{"formula": "TiO2(s)", "sg": "P42/mnm", "case": "etch reaction TiO2(s) + 4 Htfac(g) → Ti(tfac)4(g) + 2 H2O(g) (tfac = trifluoroacetylacetonate)", "xc": "rev-vdW-DF2//r2SCAN+rVV10", "remark": "only r2SCAN+rVV10 has a lab check's verdict", "overall reaction energy per atom removed [eV]": 0.46}
{"formula": "InGaZnO4", "sg": "P2/m", "case": "W dopant on an In site complexed with a vacant Ga site, Ga and Zn ordered in rows, charge -1, spin 1/2, on the In site with 6 O at a mean 2.19 Å, about C1 symmetry, nucleus: O with 1 W at 2.00 Å, 1 Ga at 2.09 Å and 2 In at 2.27 to 2.31 Å, 2.0 Å from the atom with the most spin", "xc": "r2SCAN on HSE06 geometries", "remark": "sensitive to the k-mesh; the sign means little, as η is near 1", "quadrupole coupling eQVzz/h of ¹⁷O [MHz]": 1.29}
{"formula": "reaction Ta(NH2)Cp(CO)2* → TaCp(NH)(CO)2* + H* on N-terminated ε-TaN(10-11)", "xc": "rev-vdW-DF2", "remark": "this method puts whole depositions too far uphill", "reaction energy (each species adsorbed separately) [eV]": -1.16}
{"formula": "CH3CH(CH3)NH2* → CH3CH(CH3)NH* + H* on the Al-terminated NiAl(100) surface", "xc": "harmonic transition-state theory on rev-vdW-DF2", "remark": "this method missed its lab check on barriers", "log10 of the forward rate constant in s⁻¹ (200 °C)": 6.6, "log10 of the forward rate constant in s⁻¹ (300 °C)": 7.8, "log10 of the forward rate constant in s⁻¹ (400 °C)": 8.6, "log10 of the backward rate constant in s⁻¹ (300 °C, per site at unit coverages)": -1.8, "log10 of the reaction probability per collision from the gas (300 °C)": 0.0}
{"formula": "pristine β-Si3N4(0001)", "case": "F atom (bonded to Si of the surface; one of 2 alike) of reacted CHF3 (split into CHF (on N) and 2 × F (on Si)), coverage 0.67 per nm²", "xc": "r2SCAN+rVV10", "remark": "the surface is metastable, as it has a lower form; other products may be lower", "bond length F-Si (to the surface) [Å]": 1.59, "height above the adsorbate-free surface's top heavy atom [Å]": 1.1}
{"formula": "P substituting for Al at the coincidence interface of RuAl(110) with Ta-terminated WC-type TaN(0001)", "case": "one solute atom per 1.51 nm², matched at 6:10 surface cells, rotated by 24.7°, TaN strained by 1.6% and -0.5%", "xc": "DFT-PBEsol", "remark": "not checked against measurements; an idealized interface, with no sites tried inside the TaN", "segregation energy from a substitutional site in bulk RuAl (negative if bound) (most stable site) [eV]": -0.57}
{"formula": "Si0.5Ge0.5(100) with every dimer's Si capped by OH and its Ge by H, the OH groups on alternate sides of the row", "case": "band of the Mo-Cl stretch of Cl bonded to Mo (mixed with the skeletal bend at Mo bonded to Cl and three O; one mode per cell) at the reacting site after the step O-H* + MoO2Cl2 → O-MoO2Cl* + HCl, 1.2 nm² cell", "xc": "DFT-PBEsol", "remark": "not checked against measurements; one random arrangement of the alloy; the product may have lower forms", "infrared intensity (per cell, field normal to the surface) [km/mol]": 42}
{"formula": "AlEt3 adsorbed on bare MgO(100)", "case": "coverage 0.71 per nm², intact", "xc": "r2SCAN+rVV10", "deformation energy of the surface [eV]": 0.41, "deformation energy of the adsorbate [eV]": 0.68, "interaction energy of the deformed adsorbate and surface [eV]": -3.19, "nonlocal dispersion term of the adsorption energy [eV]": -0.51}
{"formula": "In vacancy near the Al2O3/As-terminated In0.5Ga0.5As(001) interface", "case": "5.4 Å into the In0.5Ga0.5As from interface 2, the lower As-terminated (001) face of In0.5Ga0.5As against Al2O3, at a site bonded to 4 As, Fermi level at the VBM of In0.5Ga0.5As, against tetragonal In", "xc": "DFT-HSE06", "remark": "one site in one model; a hybrid's energy for a metal is a doubtful reference; not checked against measurements", "formation energy (charge 0) [eV]": 2.93, "formation energy (charge -1) [eV]": 3.02, "formation energy (charge -2) [eV]": 4.10, "formation energy (charge -3) [eV]": 4.83}
{"formula": "monoclinic HfO2", "sg": "P21/c", "case": "La dopant on a Hf site complexed with a Nb dopant on a Hf site, charge -1, spin 1/2, about C1 symmetry, nucleus: Hf with 7 O at 2.04 to 2.25 Å, 3.51 Å from the atom with the most spin", "xc": "r2SCAN on HSE06 geometries", "net spin on the atom (in its Voronoi cell) [electrons]": 0.002}
{"formula": "decomposition of surface-bound CH3CH2I to surface-bound C2H5 and iodine adatom on Cu(111)", "xc": "RPBE//rev-vdW-DF2", "remark": "a structure isn't fully relaxed", "energy of the transition state relative to the gas-phase reactant [eV]": 0.65}
{"formula": "alpha-Al2O3", "case": "Hf dopant on an Al site complexed with an Y dopant on an Al site, charge +1, atom: Hf with 6 O at 1.99 to 2.09 Å, part of the defect", "xc": "HSE06 ΔSCF on r2SCAN geometries", "remark": "such values missed their lab check, which had only other elements; the frozen core may make Hf's shifts 10 to 20% too large", "core-level Hf 4f binding-energy shift (relative to Hf on Al's site at charge +1) [eV]": -0.19}
{"formula": "surface reaction CH3OH_ads → CH3O_ads + H_ads on Mo(321) with 10.8 × 10¹⁴ cm⁻² of preadsorbed F", "case": "1.11 nm² cell", "xc": "harmonic transition-state theory on optB88-vdW//rev-vdW-DF2", "remark": "the same calculation in rev-vdW-DF2 missed its lab check on clean surfaces' barriers", "log10 of the forward rate constant in s⁻¹ (200 °C)": 8.6, "log10 of the forward rate constant in s⁻¹ (300 °C)": 9.5, "log10 of the forward rate constant in s⁻¹ (400 °C)": 10.1, "log10 of the backward rate constant in s⁻¹ (300 °C, per site at unit coverages)": 1.9}
{"formula": "monoclinic Ga2O3", "case": "As dopant on a Ga site, on the Ga site with 4 O neighbours at a mean 1.84 Å, net spin 0 μB at charge +2 and 1 μB at charge +1", "xc": "DD-r2SCAN", "remark": "one charge is never the lowest (negative U); such values missed their lab check", "relaxation energy (charge +2, from the geometry of charge +1) [eV]": 2.37, "Huang Rhys factor (charge +2, from the geometry of charge +1)": 49, "effective phonon energy (charge +2, along the +2/+1 configuration coordinate) [meV]": 46, "effective phonon energy (charge +1, along the +2/+1 configuration coordinate) [meV]": 45}
{"formula": "Ru-site Al at the coincidence interface of RuAl(110) on O-terminated α-quartz SiO2(0001)", "case": "one antisite atom per 1.26 nm², matched at 10:6 surface cells, rotated by 0°, SiO2 strained by 1.1% and -1%", "xc": "RPBE", "remark": "not checked against measurements; an idealized interface, with no sites tried inside the SiO2; the partner has distorted; the host has moments that may be an artifact; the interface was relaxed in a higher electronic state", "segregation energy from a substitutional site in bulk RuAl (negative if bound) (most stable site) [eV]": -2.14}
{"formula": "Ru", "sg": "P63/mmc", "case": "randomly placed Hf atoms on Ru sites, 12.0 per 100 lattice sites, atoms at rest, averaged over directions", "xc": "PBEsol + Kubo-Greenwood", "residual resistivity [μΩ cm]": 53.3, "residual resistivity per defect concentration [μΩ cm per % of sites]": 4.4}
{"formula": "gaseous NbCl5(SMe2)", "case": "name: pentachloro(dimethyl sulfide)niobium", "xc": "PBE0-D3(BJ)//ωB97X-D3(BJ)", "remark": "not checked against measurements; DFT may falsely share the charge between the ion's pieces", "adiabatic ionization energy (the cation is in loosely held pieces) [eV]": 8.66}
{"formula": "rock salt-type AlN:Ga,La (8.33% Ga, 8.33% La, relative to all cations)", "case": "stress-free, one quasi-random Al40Ga4La4N48 cell", "xc": "r2SCAN+rVV10", "effective coordination number of Al": 5.4, "mean bond length of Al [Å]": 2.036, "effective coordination number of La": 5.9, "mean bond length of La [Å]": 2.360, "effective coordination number of Ga": 5.2, "mean bond length of Ga [Å]": 2.070}
{"formula": "interstitial H near the SiO2/GaN(1-100) interface", "case": "0.1 Å into the amorphous SiO2 from interface 1, bonded to 1 O at charge +1, bonded to 1 Si at charge -1, Fermi level at the VBM of GaN, against H2 molecules", "xc": "DFT-r2SCAN", "remark": "one site in one model; the H stays a proton, with its electrons on the stack's own atoms; not checked against measurements", "formation energy (charge 0) [eV]": 0.81}
{"formula": "4H-SiC", "sg": "P63mc", "case": "interstitial Ir atom, 4H polytype, charge +1", "xc": "DFT-r2SCAN", "Bader charge of C (one atom 1.8 Å from the defect's centre) [e]": -1.54, "Bader charge of C (mean over 2 atoms 2.2 Å from the defect's centre) [e]": -2.50, "Bader charge of Si (mean over 2 atoms 2.2 Å from the defect's centre) [e]": 2.59, "Bader charge of Si (one atom 2.5 Å from the defect's centre, the lower in value of 2 sorts there) [e]": 2.69, "Bader charge of Si (one atom 2.5 Å from the defect's centre, the higher in value of 2 sorts there) [e]": 2.75, "Bader charge of Si (mean over 2 atoms 2.7 Å from the defect's centre) [e]": 2.71}
{"formula": "a 6-atom Nb cluster on graphene", "case": "lowest form found, unreacted with the surface", "xc": "DFT-PBEsol", "remark": "the same calculation in r2SCAN+rVV10 missed its lab check; the program warned about an electronic state", "binding energy per atom against free atoms (positive if bound) [eV]": 5.28}
{"formula": "Nb on Zr's site in free-standing monolayer 1T-ZrSe2", "xc": "DFT-HSE06", "remark": "depends on the cell's size; such values missed their lab check", "transition level above valence band (0/-1) [eV]": 0.96, "transition level below conduction band (0/-1) [eV]": 0.24, "transition level relative to the vacuum level (0/-1) [eV]": -5.21}
{"formula": "amorphous In-Ga-Zn oxide (In:Ga:Zn = 3:1:2)", "case": "In atom (with a share of the trapped electrons; neighbours O at 2.12, 2.14, 2.30 and 2.37 Å; nearest metal In at 2.87 Å; 1.69 Å from the defect) at an O vacancy with one H 4.0 Å away (charge -1; as H on metal; the missing O was bonded to 2 In and 2 Zn; the metals nearest to the vacant site are In at 1.3 Å, In at 1.7 Å, In at 2.8 Å, Zn at 3.8 Å and Ga at 3.8 Å)", "xc": "r2SCAN ΔSCF", "remark": "not checked against measurements; a learned potential made the glass; metals trap two of the electrons, and in HSE06 such forms are almost never as stable as charge +1; without the cell's charged background, about 0.2 eV higher per unit of positive charge", "core-level In 3d binding-energy shift (relative to its element's mean in the defect-free film) [eV]": -0.34}
{"formula": "amorphous ternary oxide containing gallium and zinc in a mole ratio of 5 to 1", "case": "O atom (bonded to 3 Ga; to 3 Ga and 1 Zn without the defect; 3.48 Å from the defect) at interstitial H (charge -1; as a hydroxyl; nearest metals Zn at 2.2 Å, Ga at 2.6 Å, Ga at 2.7 Å, Ga at 2.8 Å and Ga at 2.9 Å)", "xc": "HSE06 on r2SCAN geometries", "remark": "such values missed their lab check; a learned potential made the glass; metals trap two of the electrons; includes a lasting rearrangement of the glass", "quadrupole coupling C_Q of ¹⁷O [MHz]": 4.43}
{"formula": "α-cristobalite SiO2(101) at a hydroxyl coverage of 4.9 nm⁻² (one OH per silanol Si)", "case": "reaction O-Al(iBu)2* + NH3 → O-Al(iBu)(NH2)* + isobutane (co-reactant's ligand exchange; following O-H* + Al(iBu)3 → O-Al(iBu)2* + isobutane; the grafted Al is bonded to one O and one OH of the surface), 1.63 nm² cell", "xc": "r2SCAN+rVV10", "remark": "includes a rearrangement of the surface", "zero-point correction to the adsorption energy before reaction [eV]": 0.12}
{"formula": "thermal ALD cycle RhCp(CO)2/purge/NH3/purge for Rh growth on Rh(211)", "case": "doses: 10 Pa for 2 s then 100 Pa for 10 s, with 5 s purges", "xc": "a mean-field microkinetic model on RPBE//rev-vdW-DF2 (worse than guessing on published processes)", "remark": "this model missed its lab check; every site acts as a step edge in the model; the precursor already loosens a ligand as it lands; the model has no sink for the precursor's carbon, so any that stays limits growth; no growth of Rh, with solid C favoured; that may be false, as this functional puts deposition too far uphill; not yet steady", "net Rh growth per cycle (200 °C) [atoms/nm²]": 0.014}
{"formula": "amorphous In-Ga-Zn-O (In:Ga:Zn = 1:2:1)", "case": "Zn atom (bonded to 5 O at 1.97 to 2.19 Å), defect-free, quenched sample 5", "xc": "DFT-r2SCAN", "remark": "such values missed their lab check; a learned potential made the glass", "quadrupole coupling C_Q of ⁶⁷Zn [MHz]": 14.0, "field-gradient asymmetry η": 0.88}
{"formula": "the aqueous cleavage of the In-O bond of In(OH)2(H2O)-OIn(OH)2(H2O) (a cluster model of In2O3) by H2SO4", "case": "3 further explicit waters, etchant at 1 mol/L, its parts already together, an alternative to the lowest path found, a path on which the metal first binds the new group", "xc": "ωB97M-V/SMD//B3LYP-D4", "remark": "this method missed its lab check; the metal has fewer neighbors than in many solids, so may react far more easily than its film; the metal may hold too few waters; ωB97M-V's barriers on metals are below measured ones; forms with a further bridge, which can be much lower, were left out", "Gibbs energy barrier at 25 °C (largest rise from the reactants or any minimum reached first) [kJ/mol]": 60.9}
{"formula": "MgZnO2:Al (Pmc2₁, No. 26) with Al substituting for 3.12% of the Zn (6.6×10²⁰ cm⁻³)", "case": "ordered alloy, periodic array of neutral dopants, at the undoped r2SCAN lattice, no spin-orbit coupling", "xc": "TASK on r2SCAN geometries", "remark": "the same calculation in HSE06 missed its lab check", "calculated change in the band gap on doping (between the host-like band edges) [eV]": -0.057}
{"formula": "O vacancy with added H and OH near the interface of SiO2 on the polar faces of 4H-SiC", "case": "0.7 Å into the amorphous SiO2 from interface 2, the C face, (000-1), of 4H-SiC against SiO2", "xc": "HISS", "remark": "one site in one model; a lower structure may be missing; its depth differs with its charge; not checked against measurements", "passivation reaction energy (negative if exothermic) exchanging atoms with H2 molecules and O2 molecules (Fermi level at mid-gap of 4H-SiC) [eV]": -5.83, "passivation reaction energy (negative if exothermic) from H2O (Fermi level at mid-gap of 4H-SiC) [eV]": -3.07}
{"formula": "amorphous In-Ga-Zn-O (In:Ga:Zn = 5:1:3)", "case": "O atom (bonded to 2 In, 1 Ga and 1 Zn; to 1 In, 1 Ga and 2 Zn without the defect; 1.74 Å from the defect) at an O vacancy holding one H (charge +1; as H on metal; the missing O was bonded to 2 In and 2 Zn; nearest metals In at 1.9 Å, Zn at 2.0 Å, Zn at 2.4 Å, In at 2.6 Å and Ga at 3.5 Å)", "xc": "HSE06 on r2SCAN geometries", "remark": "such values missed their lab check; a learned potential made the glass; the sign means little, as η is near 1", "quadrupole coupling C_Q of ¹⁷O [MHz]": 2.57}
{"formula": "amorphous ternary oxide containing gallium and zinc in a mole ratio of 1 to 2", "case": "Ga atom (neighbours O at 1.80, 1.83, 1.88 and 1.93 Å; nearest metal Zn at 2.85 Å; 6.35 Å from the defect) at an O vacancy holding one H (charge 0; as H on metal; the missing O was bonded to 1 Ga and 3 Zn; nearest metals Ga at 1.7 Å, Zn at 2.0 Å, Zn at 2.8 Å, Zn at 3.1 Å and Ga at 3.5 Å)", "xc": "HSE06 on r2SCAN geometries", "remark": "not checked against measurements; a learned potential made the glass; the structure isn't a minimum in HSE06; it may ionize in a larger cell; this method's Ga and In couplings were 30 to 70% too small in two measured radicals; the isotropic part lacks core polarization; this form is never the stable one in HSE06", "isotropic ⁶⁹Ga hyperfine coupling [MHz]": 69.9, "principal ⁶⁹Ga hyperfine value (smallest in size) [MHz]": 68.5, "principal ⁶⁹Ga hyperfine value (middle in size) [MHz]": 70.0, "principal ⁶⁹Ga hyperfine value (largest in size) [MHz]": 71.3}